First-principles data

crystal & case & method & remark & binding energy of the reactant to the surface (negative if bound) [eV] & product energy relative to the separated reactants [eV] \\
\hline
CH$_{3}$-passivated Si(111) with one CH$_{3}$ per outermost Si atom & etch step (*Si)3Si(CH3) + HCl(g) → (*Si)2SiCl(CH3) + *SiH (HCl breaking the Si-Si back bond), periodic slab with a lateral area of 1.15 nm² & HSE06-D3(BJ)//r2SCAN+rVV10 with a ωB97M-V cluster correction & not checked against measurements & -0.12 & 0.86 \\